Calculated properties

- amorphous InGaZnO4 of low density (5.53 g/cm³), O atom (bonded to 1 In, 1 Ga and 2 Zn at 1.89 to 2.42 Å), defect-free, quenched sample 1: LAK on r2SCAN geometries (remark: such values missed their lab check; a learned potential made the glass) quadrupole coupling C_Q of ¹⁷O -2.92 MHz